HSE03 predicts that La4Pt (I4/m) has a DOS within ~0.4 eV of EF of 1.146 states/eV per atom. r²SCAN gives N substituting for C (N_C) (next to 4 Ta and 2 W) in TiW3Ta2C6 (P4mm, tetragonal) (1/24 substitution) a DOS within ~0.4 eV of EF of 0.375 states/eV per atom.